Task: estimate the DFT-PBEsol result for NiSeO3 [Pnma, #62] (under biaxial strain of -1.5% in the (001) plane) (remark: not the ground state; doubtful).
Answer: mean electron mass 1.89 electron masses

Task: estimate the DFT (LDA) result for CF5NS2 [P-1, #2] (under biaxial strain of -1% in the (100) plane).
Answer: mean electron mass 5.06 electron masses

Task: estimate the DFT-r2SCAN result for TlCs2As [Amm2, #38].
Answer: mean electron mass 0.68 electron masses

Q: What does DFT-PBEsol give for Cd3STe2 [Imm2]?
A: The mean electron mass is 0.06 electron masses.

Task: estimate the rev-vdW-DF2 result for Mo4SeTe7 [P3m1] (-3.6% biaxial strain in the (0001) plane, other dimensions held) (remark: doubtful: two programs disagree under rev-vdW-DF2).
Answer: mean electron mass 0.44 electron masses

Q: What does DFT-r2SCAN give for MgB2O4 [I4/m, #87]?
A: The mean electron mass is 0.62 electron masses.

Task: estimate the DFT-PBEsol result for MnNaPO5 [P-1, #2] ([001]–[010] shear strain: +4.5%) (remark: doubtful).
Answer: mean electron mass 1.64 electron masses

Q: What does r2SCAN+rVV10 give for PdS2F2 [P-1, #2]?
A: The mean electron mass is 0.70 electron masses.

Q: What does DFT-r2SCAN give for ZnCdMg2Te4 [I-42m, #121] ((001) in-plane biaxial strain of +2%, no out-of-plane cell relaxation)?
A: The mean electron mass is 0.15 electron masses.

Q: What does DFT-PBEsol give for Hf2LiN3 [P-3m1, #164]?
A: The mean electron mass is 0.59 electron masses.

Q: What does DFT (LDA) give for TiPbAs2O8 [C2/m, #12]?
A: The mean electron mass is 1.09 electron masses.

Task: estimate the DFT-r2SCAN result for C6H18Cr2N12 [R-3, #148] (at 1 GPa).
Answer: mean electron mass 3.47 electron masses

Task: estimate the DFT (LDA) result for C4F6 [R-3m, #166] (remark: doubtful).
Answer: mean electron mass 4.75 electron masses

Q: What does rVV10 give for C30H18 [P2_1/c, #14] (remark: doubtful)?
A: The mean electron mass is 2.01 electron masses.

Q: What does HISS give for HgPb3SSe3 [Cm, #8]?
A: The mean electron mass is 0.21 electron masses.

Task: estimate the DFT-PBEsol result for beta′-MoO3.
Answer: mean electron mass 0.41 electron masses

Q: What does DFT-r2SCAN give for SnLi2F6 [P321, #150] (under biaxial strain of +2% in the (10-10) plane)?
A: The mean electron mass is 0.78 electron masses.

Q: What does DFT-r2SCAN give for AuInSnTe4 [I-4] (on the lattice of AgInSnTe4)?
A: The mean electron mass is 0.07 electron masses.

Task: estimate the rev-vdW-DF2 result for PdS6Br2 [P-1].
Answer: mean electron mass 1.08 electron masses

Task: estimate the HSE06+D3 result for C16H12O2 [P2_1, #4] (remark: doubtful).
Answer: mean electron mass 4.48 electron masses

Q: What does mBEEF give for CsGeBiBr6 [P312]?
A: The mean electron mass is 0.82 electron masses.

Q: What does DFT-r2SCAN give for AlGaCaSe2TeS [P1, #1]?
A: The mean electron mass is 0.48 electron masses.

Task: estimate the rev-vdW-DF2 result for ZrHfMg2N4 [P2/m, #10] (under biaxial strain of +2% in the (001) plane).
Answer: mean electron mass 0.39 electron masses

Q: What does r2SCAN+D3(BJ) give for Hf3Br2Cl4 [P3m1, #156]?
A: The mean electron mass is 0.61 electron masses.

Task: estimate the DFT (LDA) result for BaCu2O2 [I41/amd].
Answer: mean electron mass 0.34 electron masses

Q: What does DFT (LDA) give for AuBa2S2Br [R-3m, #166]?
A: The mean electron mass is 0.62 electron masses.

Q: What does DFT (LDA) give for C38H40Cl6N6O2S2 [P-1, #2] (at 1 GPa) (remark: doubtful: the cell isn't fully relaxed)?
A: The mean electron mass is 0.78 electron masses.

Q: What does GAM give for CsBe2I5 [C2]?
A: The mean electron mass is 0.32 electron masses.

Q: What does WC give for K5H4Br [R-3m] (remark: doubtful)?
A: The mean electron mass is 0.61 electron masses.

Q: What does SCAN give for HgCd2BeMg2Te6 [Pm, #6]?
A: The mean electron mass is 0.13 electron masses.

Q: What does DFT-PBEsol give for reidite (ZrSiO4) [I41/a] (+1.5% biaxial strain in the (110) plane, other dimensions held) (remark: doubtful)?
A: The mean electron mass is 3.51 electron masses.

Task: estimate the HSE06+D3(BJ) result for C3H6O [P2_1/c, #14] (at 6 GPa) (remark: doubtful).
Answer: mean electron mass 2.31 electron masses